First-principles data

formula & case & method & remark & reaction energy (each species adsorbed separately) [eV] \\
\hline
the reaction HCOOH* → HCOO* + H* on Ru(10-11) & - & rev-vdW-DF2 & not checked against measurements & -1.04 \\
dissociation of Al(acac)* into Al* and acac* on Mo(110) & acac: acetylacetonate & r2SCAN+rVV10//rev-vdW-DF2 & this method puts whole depositions too far uphill & 0.26 \\